Formula	System	Method	Remark	Infrared intensity (per cell, summed over both in-plane directions) [km/mol]
hydroxylated α-cristobalite SiO2(101) (single silanols, 4.9 OH/nm²)	band of the Hf-O stretch of OH bonded to Hf (mixed with the Hf-O stretch of O bonded to Hf and Si; the lower in wavenumber of 2 such; one mode per cell) at the reacting site after the step Hf-O-H* + SiH(NMe2)3 → Hf-O-SiH(NMe2)2* + HNMe2 (earlier: HfCl4 binds at O-H and loses Cl as HCl, then H2O replaces the grafted group's Cl with OH, releasing HCl (three times)), 1.6 nm² surface cell	DFT (PBEsol)	not checked against measurements; the product may have lower forms; less sure, as it couples to atoms that were held; rough, from few k-points	370